LDA+U gives CdCl2-type nickel chloride (space group R3̄m) (under 1.5 GPa) a net spin moment of 0.7 μB/atom.